DFT results

Crystal	Space group	Case	Method	Remark	Result
ordered SnSe0.5Te0.5	Cm	+1% uniaxial strain along [100], other dimensions held	MS0	doubtful: the gap is so narrow that the bands may be inverted	mean electron effective mass 0.18 electron masses
ordered Ti3Mo0.5W0.5Fe2	I4/mmm	-	PBEsol	-	formation energy -0.28 eV per atom